a-InGaZnO$_{4}$ at a low density of 5.24 g/cm³, O atom (bonded to 1 In and 2 Ga; 3.09 Å from the defect) at interstitial H (charge +1; as a hydroxyl; nearest metals In at 2.6 Å, Zn at 2.7 Å, Zn at 2.7 Å, Zn at 2.7 Å and Ga at 3.3 Å) by HSE06 on r2SCAN geometries (remark: such values missed their lab check; a learned potential made the glass) → C_Q(¹⁷O) 5.65 MHz